Ti₂GaC MAX phase, vanadium replacing Ti, 1 out of 16
functional: r2SCAN
density of electronic states g(E) within roughly 0.4 eV on either side of the Fermi level: 0.353 states/eV per atom

Hf₂MoGa₅ (space group I4/mmm), neutral Ga vacancy (next to 8 Ga and 4 Hf), 32-atom supercell, referenced to the pure elements
functional: HSE06
remark: doubtful: it includes the strain energy of another functional's geometry
formation energy: 0.25 eV